Calculated properties

crystal & case & theory & remark & result \\
\hline
the aqueous cleavage of the Ga-Sb bond of Ga(OH)2(H2O)-SbH2 (a cluster model of GaSb) by HF & 3 further explicit waters, etchant at 1 mol/L, a path on which the metal first binds the new group & r2SCAN-D4/SMD//B3LYP-D4 & this method missed its lab check; includes the metal's uptake of water; the metal may hold too few waters & Gibbs energy of the second intermediate relative to the separated reactants (with the bond broken and a new group other than water on the metal, 25 °C) 47.1 kJ/mol; Gibbs free energy change at 25 °C from the isolated reactants to the third transition state (transfer of hydrogen) 53.0 kJ/mol \\
the aqueous cleavage of the Si-O bond of SiF3-OSiH3 (a cluster model of SiO2) by HF & 1 further explicit water, etchant at 1 mol/L, associative path & PBE0-D3(BJ)/SMD//B3LYP-D4 & this method missed its lab check; a structure keeps a stray imaginary mode & free energy of intermediate 2 (an adduct) with respect to the isolated reactants at 25 °C 24.9 kJ/mol \\
cleavage of the Ga–As bond by HBr in water for the Ga(OH)2(H2O)-AsH2 cluster model of GaAs & microsolvated by 3 additional H2O, c(preassociated etchant) = 1 mol/L, entering ligand first adds to the metal center & DLPNO-CCSD(T)/CBS//B3LYP-D4 plus ωB97M-V/SMD solvation & this method missed its lab check; includes the metal's uptake of water; the metal may hold too few waters & free energy of intermediate 2, with the bond unbroken and a new non-aqua ligand on the metal centre, relative to the isolated reactants at 25 °C -5.1 kJ/mol \\
cleavage of the Ga–Sb bond by HF in water for the GaCl2(H2O)-SbH2 cluster model of GaSb & 3 extra explicit H2O, [etchant] = 1 M, incoming ligand coordinates to the metal first & ωB97M-V/SMD//B3LYP-D4 & this method missed its lab check; includes the metal's uptake of water; the metal may hold too few waters & free energy of intermediate 2, with the bond unbroken and a new non-aqua ligand on the metal centre, relative to the isolated reactants at 25 °C 29.3 kJ/mol \\